Crystal  Space group  Theory  Bulk modulus [GPa]
CuAu-ordered GaAs0.5P0.5  -  LDA  81
In4As3Sb  P-43m  r²SCAN  53